First-principles data

Crystal, Space group, System, Functional, Magnetic moment [Bohr magnetons per atom]
(110)-oriented CsUAuTe3 surface, "Cmcm, No. 63", 4.2 Å thick film, DFT (r2SCAN), 0.33